Q: What does RPBE on r²SCAN geometries give for Mo migration by the vacancy mechanism in HfN in Fm-3m (on Hf's site, paired with a vacancy of Hf) (remark: the same calculation in r2SCAN missed its lab check)?
A: The activation energy of diffusion at a fixed vacancy concentration is 3.73 eV.

Task: estimate the GGA-PBEsol result for In on Al's site in zinc-blende AlAs in F-43m (neutral).
Answer: on-site force constant of In (in any direction) 8.9 eV/Å²

Q: What does r²SCAN+rVV10 give for a gain peak (mostly the O-H stretch of OH bonded to Hf) in the infrared difference spectrum (after less before, reacting groups only, field normal to the surface, 20 cm-1 line width) of the step Hf-O-H* + ZrCl4 → Hf-O-ZrCl3* + HCl (earlier: HfCl4 binds at O-H and loses Cl as HCl, then H2O replaces the grafted group's Cl with OH, releasing HCl (three times)) on α-cristobalite SiO2(101) with a single-silanol density of 4.9 nm⁻² (simulation cell of 1.6 nm²) (remark: not checked against measurements; the product may have lower forms)?
A: The infrared intensity gained (per cell, as that of one line of the same height) is 32 km/mol.

Task: estimate the LAK on r²SCAN geometries result for an In atom (neighbours O at 2.08, 2.11, 2.12, 2.16 and 2.17 Å; nearest metal Ga at 3.16 Å; 4.88 Å from the defect) at an O vacancy holding one H (charge 0; as H on metal; the missing O was bonded to 1 In and 2 Zn; nearest metals Zn at 1.8 Å, Zn at 1.8 Å, In at 2.6 Å, Ga at 3.3 Å and Ga at 3.7 Å) in amorphous In-Ga-Zn oxide (In:Ga:Zn = 1:2:1) (remark: not checked against measurements; a learned potential made the glass; the isotropic part lacks core polarization; this form is never the stable one in HSE06).
Answer: isotropic ¹¹⁵In hyperfine coupling 51.9 MHz, principal ¹¹⁵In hyperfine value (smallest in size) 48.9 MHz, principal ¹¹⁵In hyperfine value (middle in size) 49.6 MHz and principal ¹¹⁵In hyperfine value (largest in size) 57.0 MHz

Task: estimate the harmonic transition-state theory on optB88-vdW//rev-vdW-DF2 result for the reaction Ru(EtCp)(dmpd)* → Ru(CH3C(CH)CHC(CH2)CH3)(EtCp)* + H* on Ru(0001) precovered with 1.3 (EtCp) per nm² (1.59 nm² cell, dmpd: 2,4-dimethylpentadienyl) (remark: the same calculation in rev-vdW-DF2 missed its lab check on clean surfaces' barriers; the barrier may be too high, as the path starts above the reactants' lowest state; may be too fast, as any rise to the separated fragments isn't counted).
Answer: log10 of the forward rate constant in s⁻¹ (200 °C) 5.2, log10 of the forward rate constant in s⁻¹ (300 °C) 6.4 and log10 of the forward rate constant in s⁻¹ (400 °C) 7.3

Q: What does HSE06 ΔSCF on r²SCAN geometries give for a Ga atom (neighbours O at 1.85, 1.91 and 1.94 Å; H at 1.58 Å; nearest metal Ga at 2.69 Å; 1.58 Å from the defect) at interstitial H (charge -1; as H on metal; nearest metals Ga at 1.6 Å, Ga at 2.1 Å, Ga at 2.8 Å, Ga at 2.8 Å and Ga at 3.5 Å) in amorphous Ga2O3 (remark: not checked against measurements; a learned potential made the glass; usually not the lowest form at this charge; without the cell's charged background, about 0.2 eV higher per unit of positive charge)?
A: The core-level Ga 2p binding-energy shift (relative to its element's mean in the defect-free film) is -0.08 eV.

Q: What does B3LYP-D4/C-PCM with no outer waters give for aqueous [Ce(SO4)2(OH)(H2O)5]²⁻ (dodecahedral, doublet, ligand bound by 2 sulfuryl O; ligand, in any protonation state: sulfate)?
A: The O-H bond length of the most positive H is 0.969 Å, the zero-point energy is 439.2 kJ/mol and the coordination number of Ce is 8.

Q: What does r²SCAN give for an O vacancy in a stack of orthorhombic Hf0.5Zr0.5O2 sandwiched between TiN(111) electrodes with an O excess of 5.6 nm⁻² (in orthorhombic Hf0.5Zr0.5O2, 8.8 Å from the outermost electrode plane at interface 2, site coordinated by 1 Hf and 2 Zr, 6.3×10¹³ cm⁻²) (remark: one site in one model; the oxide holds a little charge at the Fermi level)?
A: The charge state at the electrode's Fermi level is 0.00 e.

Task: estimate the r²SCAN+rVV10//rev-vdW-DF2 result for CH3CN* + O* → CH2CN* + OH* on W(110) (remark: the same calculation in rev-vdW-DF2 missed its lab check).
Answer: activation barrier from the separately adsorbed reactants 2.01 eV

Q: What does r²SCAN-D4//ωB97X-D3(BJ) give for the gas-phase dissociative ionization e⁻ + NEtMe2 → CH2NMe2⁺ + CH3 + 2 e⁻ (parent molecule: ethyldimethylamine)?
A: The thermochemical threshold energy at 0 K is 8.73 eV.

Q: What does r²SCAN-D4//ωB97X-D3(BJ) give for gaseous RuS2⁻ (quartet, anion of: ruthenium disulfide) (remark: a ground state's spin is unsure)?
A: The electronic energy of the doublet relative to the quartet is 0.19 eV.

Task: estimate the PBEsol ΔSCF on r²SCAN+rVV10 geometries result for a C atom (bonded to 3 H and O) of intact adsorbed SiMe3(OMe) on clean NiAl(110) (areal coverage of 1.08 per square nanometer) (remark: not checked against measurements; the hole is probably overscreened in this small cell).
Answer: core-level C 1s binding-energy shift (relative to C bonded to 3 H and O in gaseous SiMe3(OMe), after adding the adsorbate-free surface's work function) -0.87 eV